Calculated properties

crystal; space group; system; expt.; functional; remark; result
In3Sb2P; I-4m2, No. 119; -; -; PET-OMat-S (machine-learned potential); -; "C44 28.28 GPa; Γ-point frequency of the computational cell's topmost phonon branch 258.0 cm-1; isotropic Poisson ratio (VRH) 0.277; Vickers hardness predicted by an empirical model 3.356 GPa; longitudinal sound speed in the polycrystalline material 3.726 km s⁻¹; transverse acoustic velocity vT in polycrystalline form 2.068 km s⁻¹"
CdO; P42/mnm, No. 136; (0 0 1)-oriented surface, 3.6 Å film; -; r2SCAN+rVV10; -; electron affinity χ 4.66 eV
PtRu; Pmn21, No. 31; (1 0 0)-oriented surface, 4.1 Å film; -; r²SCAN; -; calculated bandgap 0.00 eV
LiNbO3-type TaLiO3; -; -; C44 94 GPa (single crystal, 298 K, constant field), Poisson's ratio 0.207 (trigonal, 298 K, Hill average of measured adiabatic single-crystal elastic constants), longitudinal speed of sound 6.19 km/s (acoustic velocity for backward Brillouin scattering), transverse speed of sound 3.6 km/s, Debye temperature 452 K (diffraction, tantalum-rich crystal, X-ray Debye-Waller factor); GGA-PBE; -; "C44 85.78 GPa; Γ-point frequency of the computational cell's topmost phonon branch 885.5 cm-1; isotropic Poisson ratio (VRH) 0.220; longitudinal sound speed in the polycrystalline material 5.709 km s⁻¹; transverse acoustic velocity vT in polycrystalline form 3.421 km s⁻¹; ΘD (elastic) 509.1 K"
MgPb2S2Se; C2/m; -; -; GGA-PBE; -; "a 7.152 angstrom; b 12.52 angstrom; length of lattice vector c 4.069 angstrom"
CuNi2Co; Pmm2, No. 25; (1 1 0)-oriented surface, 8.0 Å film; -; GGA-PBEsol; -; net spin moment 0.72 μB/atom
GaInS2; R3m, No. 160; free-standing 2D crystal, 2 layers; -; rev-vdW-DF2; -; calculated min. direct gap 1.334 eV
FeB-type TiSi; Pnma; (010) surface, 3.6 Å film; -; GGA-PBE; doubtful: it includes the strain energy of another functional's geometry; E_surf 1.97 J/m^2